formula & case & method & remark & Φn(top interface) − Φn(stoichiometric top interface) [eV] \\
\hline
polar Pca2_1 Hf0.5Zr0.5O2(001) slab between the Ti faces of two TiN(111) electrodes shorted together & 8 cation planes thick, ordered alloy, rock-salt TiN strained to fit the film, abrupt single-domain model, polarization counted from cubic fluorite, with 1/2 O removed and 1/2 F added for each outermost cation at its top interface, polarized toward the top interface & TASK on r2SCAN+rVV10 geometries & not checked against measurements; the reference film became distorted at an interface & 0.44 \\